Simulation summary

In2Al6AsSb7 in P3m1, Ge substituting for In (next to 3 As and 1 Sb), 1 in 6 by r2SCAN (remark: doubtful) → net spin moment of the cell 0.248 μB, largest spin moment on one atom 0.027 μB
WO3 in Pm-3m, #221, Ni_W, on 1 of 8 sublattice sites by r2SCAN+rVV10 (remark: doubtful: the moment doesn't fit the electron count, so bands are partly filled on this k-mesh) → net spin moment of the cell 2.593 μB, largest spin moment on one atom 0.350 μB
L12-ordered Pt3Co, Ni_Co, on 1 of 8 sublattice sites by HISS (remark: doubtful: the cells may be in different spin or electronic states, so their differences needn't come from the stated change) → net spin moment of the cell 26.8 μB
M-type TaGdO4 in C2/c, #15, Na_Ta, on 1 of 4 sublattice sites by MS1 (remark: doubtful) → net spin moment of the cell 10 μB, largest spin moment on one atom 6.816 μB
NiCr2O4 in I41/amd, Pt substituting for Ni, 1 in 4 by HSE06 → net spin moment of the cell 28 μB, largest spin moment on one atom 2.892 μB
ilmenite-type MgGeO3 in R-3, #148, Au_Ge, on 1 of 14 sublattice sites by LDA → net spin moment of the cell 0.999 μB, largest spin moment on one atom 0.366 μB
Cu2CdSiS4 in Pmn21, Hf substituting for Cu, 1 in 8 by Hartree-Fock → net spin moment of the cell 1 μB, largest spin moment on one atom 0.547 μB
Y2S3 in Pnma, As substituting for S (5-fold site), 8.33% As by optB88-vdW+SOC → net spin moment of the cell 0.986 μB, largest spin moment on one atom 0.276 μB, largest orbital moment on one atom, in size 0.018 μB
SnGe3O8 in Cmmm, #65, P_O (site 1 of 3), on 1 of 16 sublattice sites by LDA (remark: doubtful: the moment doesn't fit the electron count, so bands are partly filled on this k-mesh) → net spin moment of the cell 0.565 μB, largest spin moment on one atom 0.106 μB
Cd6STe5 in C222, #21, Sb_Te (site 1 of 3), on 1 of 20 sublattice sites by B3LYP → net spin moment of the cell 1 μB, largest spin moment on one atom 0.269 μB
Al3BP3As in Pmm2, Sn substituting for P (next to 2 Al and 2 B), 1 in 12 by LMBJ → net spin moment of the cell 1 μB, largest spin moment on one atom 0.279 μB
InSc4Y2N7 in R-3m, #166, V_Sc (q = 0) (site 2 of 2), calculated in a cell of 42 atoms by r2SCAN (remark: doubtful: the moment doesn't fit the electron count, so bands are partly filled on this k-mesh) → net spin moment of the cell 1.625 μB, largest spin moment on one atom 0.241 μB
Cu2CaO3 in Pmmn, #59, Co_Ca, on 1 of 8 sublattice sites by r2SCAN+rVV10 (remark: doubtful) → net spin moment of the cell 1.658 μB
Li8TeSe3O16 in P2, neutral Li vacancy (site 5 of 5), 28-atom cell by PBEsol+SOC → net spin moment of the cell 1 μB, largest orbital moment on one atom, in size 0.003 μB
NiPt7 in Fm-3m, #225, B_i (q = 0), calculated in a cell of 32 atoms by TM (remark: doubtful) → net spin moment of the cell 6.349 μB
MgScInS4 in Imma, Cr substituting for Sc, 1 in 4 by r2SCAN+rVV10 → net spin moment of the cell 3 μB, largest spin moment on one atom 3.009 μB
PtCoIr in I4mm, #107, Mn_Ir, on 1 of 18 sublattice sites by SOGGA (remark: doubtful) → net spin moment of the cell 2.328 μB
wolframite-type InVO4 in P2/c, H substituting for O (4-fold site), 1 in 32 by r2SCAN+D3(BJ) → net spin moment of the cell 1 μB, largest spin moment on one atom 0.744 μB
weberite (AlMgNa2F7), V_F (q = 0) (next to 1 Al), calculated in a cell of 44 atoms by SOGGA11 → net spin moment of the cell 0.967 μB, largest spin moment on one atom 0.078 μB
MgLiBN2 in I-4m2, #119, V_Mg (q = 0), calculated in a cell of 45 atoms by TASK → net spin moment of the cell 2 μB, largest spin moment on one atom 0.210 μB
MoCuO4-III in P-1, #2, Re_Cu, on 1 of 4 sublattice sites by mBEEF (remark: not the ground state) → net spin moment of the cell 4 μB, largest spin moment on one atom 2.094 μB
Ru2NaRb3O8 in P-3m1, #164, Rb_i (q = 0), calculated in a cell of 28 atoms by r2SCAN+rVV10 → net spin moment of the cell 7 μB, largest spin moment on one atom 0.889 μB
TlYSSe in P63mc, #186, P_Se, on 1 of 8 sublattice sites by PBEsol (remark: doubtful) → net spin moment of the cell 0.209 μB, largest spin moment on one atom 0.052 μB
SnGeSi2O8 in P2, #3, Bi_Sn, on 1 of 4 sublattice sites by PBEsol → net spin moment of the cell 0.979 μB, largest spin moment on one atom 0.165 μB